Simulation summary

formula, space group, case, method, remark, result
gaseous CHFClI, -, name: chlorofluoroiodomethane, G0W0@ωB97X-D3(BJ)//ωB97X-D3(BJ), -, "ionization energy of occupied level 7, counted from the highest, degenerate levels grouped 17.6 eV; ionization energy of occupied level 8, counted from the highest, degenerate levels grouped 18.8 eV"
4H-CSi, -, "S on the C site neighboring a Si-site vacancy (SC–VSi), ground-state structure at each charge state q", r2SCAN meta-GGA, the spin is unsure; not checked against measurements, "lowest eigenvalue of the elastic dipole tensor in charge state 0 (positive for lattice expansion) 8.9 eV; intermediate principal elastic dipole component, charge 0 (sign convention: positive = expansive) 12.0 eV; P_1 in the 0 charge state (elastic dipole principal values ordered P_1 ≥ P_2 ≥ P_3, positive for dilatation of the crystal) 12.0 eV"
hexagonal Si₂V, P6₂22, "Heᵢ diffusion, along [001], the fastest diffusion direction", PBEsol + harmonic transition-state theory on rescaled r²SCAN geometries and vibrations, "not checked against measurements; rough, as the barrier is comparable to kT; most of the impurity would be trapped at vacancies, so a measured diffusivity would be lower; reaching this path from the most stable site may cost more", log10 of the diffusion coefficient in m²/s at 100 °C -7.9; log10 of the diffusion coefficient in m²/s at 400 °C -7.3; log10 of the diffusion coefficient in m²/s at 800 °C -7.0; Arrhenius activation energy E_a of diffusion at 400 °C 0.10 eV; log₁₀[D₀/(m² s⁻¹)] at 400 °C -6.6
Si vacancy with 4 N in place of 4 C beside it near the interface of nitrided SiO2 on the polar faces of 4H-SiC, -, "depth 3.2 Å into 4H-SiC measured from interface 1, the (0001) Si face of 4H-SiC facing nitrided SiO₂", HISS, one site in one model; the defect moves or rebonds away from this site; its rebonding leaves an atom further out short of a bond; not checked against measurements, passivation reaction energy (negative if exothermic) exchanging atoms with N2 molecules and graphite (Fermi level at mid-gap of 4H-SiC) -12.81 eV
atomic sulfur incorporated interstitially just below the (100)-oriented Mo surface, -, "1.3 × 10¹⁴ S atoms/cm², most stable position in the 2.15–4.3 Å depth range", rev-vdW-DF2, -, "frozen-host frequency of the lowest-lying of the three vibrational modes of the sulfur atom 361 1/cm; frequency ν of the second stiffest of the three localized S modes with the host held fixed 362 1/cm; ν_max(S) (highest of 3 modes, fixed host) 564 1/cm"
"Ir(111), with a quarter layer of O in fcc hollows (2×2)", -, "N atom (bonded to 2 C and Si) of intact adsorbed SiH3(NEt2), coverage 0.98 per nm²", RPBE ΔSCF on r²SCAN+rVV10 geometries, "not checked against measurements; at best metastable, as a reacted form is lower", "core-level N 1s binding-energy shift (relative to N bonded to 2 C and Si in gaseous SiH3(NEt2), after adding the adsorbate-free surface's work function) -0.22 eV"
"AbbA BccB → AbbA CaaC sliding transition in GaSe-type In₂SSe bilayers with Se faces at the interface (S-In-In-Se below, Se-In-In-S above)", -, "anion positions in capital letters, lowest atomic plane first", optB86b-vdW, not checked against measurements; sensitive to the choice of valence shells, "γ_DW (shear, Frenkel-Kontorova) 0.617 eV/nm; tensile-type domain boundary energy (Frenkel-Kontorova) 1.028 eV/nm; width of a tensile stacking boundary according to the Frenkel-Kontorova model 5.86 nm"
clean (101) facet of anatase-phase TiO₂, -, "ordered monolayer of the carboxylic acid C7H5F9O2 (R-COOH → RCOO* + H*, R = 1H,1H,2H,2H-perfluorohexyl, H* on a surface anion), Γ = 2.58 molecules nm⁻², 1/cell", rev-vdW-DF2, this kind of calculation missed its lab check; such changes were mostly too negative, coating-induced work function change Δφ from the vacuum level shift under flat-band conditions 0.04 eV
single-silanol-terminated (101) surface of α-cristobalite SiO₂ with a hydroxyl density of 4.9 nm⁻², -, "etch step (*O)3Si(CH3) + OH(g) → (*O)3Si(CH2•) + H2O(g) (OH• taking H), 1.63 nm² slab model", r²SCAN+rVV10, not checked against measurements, ΔE_ads prior to reaction (< 0 when bound) -0.57 eV; net energy change from isolated reactants to isolated products -0.70 eV; E(adsorbed products) − E(separated reactants) -1.37 eV; desorption energy E_des of the volatile product 0.67 eV
wurtzite ZnO(0001) fluorinated with 5.6 bridging F nm⁻², -, "etch step *ZnF + *O + HF(g) + HF(g) → *ZnF-F + *O-H + HF(g), where F is shared with Zn and Zn (HF splitting its H-F bond over ZnF and O, with a second HF as the proton's relay), before the step, one O at the site has bonded Zn neighbors at 1.95, 2.01, 2.04 and 2.05 Å, simulation cell area 1.08 nm²", r²SCAN+rVV10, the polar slab has an unscreened field, "change in outward dipole moment per cell after the reaction step and removal of any gaseous product, relative to the surface before the step -0.06 e Å"
single interstitial Ru atom in a-La₂O₃, -, "charge q = +2, average of all cells", HSE06 on r²SCAN geometries, "not checked against measurements; a learned potential made the glass; a lower path may be missing; may be too low, as a lower state was found; a saddle is unconfirmed; the glass settles at the lowest site, which raises the barrier", barrier to diffuse 10 Å from its lowest-energy site 4.31 eV
gaseous PMe2(NHtBu), -, name: (tert-butylamino)dimethylphosphine, G0W0@ωB97X-D3(BJ)//ωB97X-D3(BJ), -, "ionization energy of occupied level 7, counted from the highest, degenerate levels grouped 13.8 eV; ionization energy of occupied level 8, counted from the highest, degenerate levels grouped 14.2 eV; ionization energy of occupied level 9, counted from the highest, degenerate levels grouped 14.7 eV; ionization energy of occupied level 10, counted from the highest, degenerate levels grouped 15.3 eV; ionization energy of occupied level 11, counted from the highest, degenerate levels grouped 16.1 eV; ionization energy of occupied level 12, counted from the highest, degenerate levels grouped 17.8 eV"
gas-phase dissociative electron attachment e⁻ + Cu(Me-amd)2 → Cu(Me-amd) + Me-amd⁻, -, "Me-amd: N,N'-dimethylacetamidinato", PBE0-D3(BJ)//ωB97X-D3(BJ), not checked against measurements, thermochemical onset at 0 K 1.36 eV
clean Si₀.₂₅Ge₀.₇₅(001) with the 2×1 reconstruction, -, "band of the Si-H stretch of SiH3 bonded to Si (one mode per cell) at the reacting site after the step SiH4(g) → SiH3* + H* (at the two atoms of one dimer (bare Si and bare Si)), A_cell = 2.5 nm²", r²SCAN+rVV10, not checked against measurements; the product may have lower forms, out-of-plane IR intensity per cell 22 km/mol
"aqueous conversion of [Cd(C2O4)2(H2O)2]²⁻ (distorted octahedral, singlet, ligand bound by 4 carboxyl O) to [Cd(C2O4)2(H2O)]²⁻ (trigonal bipyramidal, singlet, ligand bound by 4 carboxyl O)", -, "balanced by liquid water; ligand, in any protonation state: oxalate", LC-ωPBE-D3(BJ)/SMD//B3LYP-D4 with no outer waters, not checked against measurements, "standard Gibbs energy change (ΔG°, 25 °C) -5.2 kJ mol⁻¹"
tetragonal Al₂Cu, I4/mcm, "random distribution of Zr on the Al sublattice, Al-site fraction 18%, overall site fraction 11.9/100", r²SCAN on PBEsol geometries, many defects may have changed form on relaxing, approximate Cu share of the projected DOS at the Fermi level 38 %; approximate Al share of the projected DOS at the Fermi level 20 %; approximate Zr share of the projected DOS at the Fermi level 41 %